DFT results

| Crystal | Space group | Case | Method | Remark | Ionization potential (IP) [eV] |
|---|---|---|---|---|---|
| Ruddlesden-Popper Ca3Ti2O7 | - | (100) surface plane, top layer O, then Ca, from the bulk band edges | r²SCAN | - | 4.6 |
| Tm(SeO3)Cl | #62 | (101) surface plane, top layer O (out of SeO), then Se (out of SeO) and Cl, from the bulk band edges | r²SCAN | 4f levels left out | 8.0 |
| Sr3ZnTa2O9 (strontium zinc tantalate) | #164 | (10-11) surface plane, top layer a half-occupied layer of ZnO2, then SrO, from the bulk band edges | HSE | - | 6.8 |
| Sr3Ga2As4 | #15 | (110) surface plane, top layer As, then Ga, from the bulk band edges | HSE | - | 3.7 |
| GaAlP2 | #115 | (001) surface plane, top layer a half-occupied layer of Ga, then P, from the bulk band edges | r²SCAN | - | 5.4 |
| AlVO4 (aluminum orthovanadate) | #2 | (010) surface plane, top layer O, then AlO (out of Al2VO2), V, O, O and O, from the bulk band edges | HSE | - | 9.1 |
| CuAu-ordered GaAlN2 | P-4m2 | (001) surface, ending in half a plane of Ga over N, from the bulk band edges | r²SCAN | - | 4.9 |
| ZnCoPdO4 | #74 | (110) surface plane, top layer Zn, then CoPdO4, from the bulk band edges | r²SCAN | - | 4.9 |
| RbPbIO6 | #182 | (10-10) surface plane, top layer Pb (out of PbI), then 2 O, 2 O, I (out of PbI) and 2 O, from the bulk band edges | r²SCAN | - | 6.5 |
| C3H6N7NaO2 | #15 | (11-2) surface plane, top layer H (out of Na2H6), then H2O (out of CH2NO2), N (out of HN2), N, C (out of CN2), CN, 2 N (out of CN2), HN (out of HN2), CHNO2 (out of CH2NO2) and Na2H6, from the bulk band edges | HSE | - | 7.3 |
| C12H36AgBiI12N4 | P-1 | (001) surface, ending in I over I and H, from the bulk band edges | r2SCAN+rVV10 | - | 5.8 |
| Cd4Te3Se | Pmm2 | (010) surface, ending in CdTe over CdSe, from the bulk band edges | HSE | - | 5.8 |